DFT results

crystal	space group	method	result
ZrCo5B2	Immm	r2SCAN	mean atoms-in-molecules (AIM) charge on Zr 1.73 e; mean atoms-in-molecules (AIM) charge on Co -0.07 e; mean atoms-in-molecules (AIM) charge on B -0.68 e
triclinic NaCa3MgFeSi4O14	P1	r2SCAN+U	mean atoms-in-molecules (AIM) charge on Na 0.90 e; mean atoms-in-molecules (AIM) charge on Ca 1.66 e; mean atoms-in-molecules (AIM) charge on Mg 1.75 e; mean atoms-in-molecules (AIM) charge on Fe 1.90 e; mean atoms-in-molecules (AIM) charge on Si 3.30 e; mean atoms-in-molecules (AIM) charge on O -1.62 e
Ba4Fe3O10	Cmce	r2SCAN+U	mean atoms-in-molecules (AIM) charge on Ba 1.60 e; mean atoms-in-molecules (AIM) charge on Fe 1.86 e; mean atoms-in-molecules (AIM) charge on O -1.20 e
orthorhombic Rb2Li3GaS4	Ibam	r2SCAN	mean atoms-in-molecules (AIM) charge on Rb 0.83 e; mean atoms-in-molecules (AIM) charge on Li 0.88 e; mean atoms-in-molecules (AIM) charge on Ga 1.25 e; mean atoms-in-molecules (AIM) charge on S -1.38 e
triclinic C8H24N4O20P4	P-1	r2SCAN+rVV10	mean atoms-in-molecules (AIM) charge on C 1.01 e; mean atoms-in-molecules (AIM) charge on H 0.41 e; mean atoms-in-molecules (AIM) charge on P 3.86 e; mean atoms-in-molecules (AIM) charge on O -1.43 e; mean atoms-in-molecules (AIM) charge on N -1.16 e
orthorhombic ZrV4B2	Cmmm	r2SCAN	mean atoms-in-molecules (AIM) charge on Zr 1.63 e; mean atoms-in-molecules (AIM) charge on V 0.30 e; mean atoms-in-molecules (AIM) charge on B -1.42 e
La2AuZn7	P-4m2	r2SCAN	mean atoms-in-molecules (AIM) charge on La 1.54 e; mean atoms-in-molecules (AIM) charge on Au -1.06 e; mean atoms-in-molecules (AIM) charge on Zn -0.29 e
trigonal PbMgZnF6	P-31c	r2SCAN	mean atoms-in-molecules (AIM) charge on Pb 1.66 e; mean atoms-in-molecules (AIM) charge on Mg 1.79 e; mean atoms-in-molecules (AIM) charge on Zn 1.51 e; mean atoms-in-molecules (AIM) charge on F -0.83 e